r2SCAN+U predicts that Ba4GdCo3O12 (Cm, #8) has a shortest Co–O bond length of 1.79 Å, a shortest Gd–O bond length of 2.17 Å and a shortest Ba–O bond length of 2.80 Å.
r2SCAN+rVV10 gives OsBr5Cl (P-1, #2) a shortest Os–Cl bond length of 2.28 Å, a shortest Os–Br bond length of 2.44 Å and a minimum Br–Br interatomic distance of 2.58 Å.
DFT (r2SCAN) predicts that Mn13Ge2 (P-1) has a shortest Mn–Ge bond length of 2.57 Å and a minimum Mn–Mn interatomic distance of 2.62 Å.
DFT (r2SCAN) predicts that TiMnCoPt (F-43m, #216) has a shortest Mn–Co bond length of 2.64 Å, a shortest Ti–Co bond length of 2.64 Å and a shortest Ti–Pt bond length of 2.64 Å.
r2SCAN+rVV10 predicts that Na2GeO2(OH)2·5H2O (P21, #4) has a shortest O–H bond length of 0.97 Å, a shortest Ge–O bond length of 1.73 Å and a shortest Na–O bond length of 2.26 Å.
DFT (r2SCAN) predicts that YRuB4 (Pbam, #55) has a minimum B–B interatomic distance of 1.71 Å, a shortest Ru–B bond length of 2.25 Å and a shortest Y–B bond length of 2.64 Å.
DFT (r2SCAN) gives PtGa8O8 (Fm-3m) a shortest Ga–O bond length of 1.86 Å and a shortest Pt–Ga bond length of 2.42 Å.
DFT (r2SCAN) predicts that NaBi2SbO6 (R3, #146) has a shortest Sb–O bond length of 1.97 Å, a shortest Na–O bond length of 2.25 Å and a shortest Bi–O bond length of 2.27 Å.
DFT (r2SCAN) predicts that Ti2Zn5Sn (Pbam, #55) has a minimum Zn–Zn interatomic distance of 2.67 Å, a shortest Ti–Zn bond length of 2.72 Å and a shortest Ti–Sn bond length of 2.78 Å.
DFT (r2SCAN) predicts that Mg2ZnSnF8 (Cmmm, #65) has a shortest Mg–F bond length of 1.97 Å, a shortest Zn–F bond length of 2.02 Å and a shortest Sn–F bond length of 2.31 Å.
DFT (r2SCAN) gives Ti4Al5 (I4/mmm, #139) a minimum Al–Al interatomic distance of 2.75 Å and a shortest Ti–Al bond length of 2.75 Å.
DFT (r2SCAN) predicts that Ca4SnS5 (I4/mmm, #139) has a shortest Ca–S bond length of 2.84 Å and a shortest Sn–S bond length of 2.86 Å.
DFT (r2SCAN) predicts that CeHoEr2N4 (P2/m, #10) has a shortest Er–N bond length of 2.42 Å, a shortest Ce–N bond length of 2.45 Å and a shortest Ho–N bond length of 2.45 Å.
r2SCAN+U predicts that CrP2O6 (C2/c, #15) has a shortest P–O bond length of 1.49 Å and a shortest Cr–O bond length of 1.99 Å.
DFT (r2SCAN) gives MgRhAgIn (F-43m, #216) a shortest Mg–Ag bond length of 2.80 Å, a shortest Mg–Rh bond length of 2.80 Å and a shortest Rh–In bond length of 2.80 Å.
DFT (r2SCAN) gives YNbO4 (I41/amd) a shortest Nb–O bond length of 1.84 Å and a shortest Y–O bond length of 2.28 Å.